Calculated properties

r2SCAN meta-GGA gives Cs2AuBr [Fm-3m] a volume of 40.2 Å³ per atom.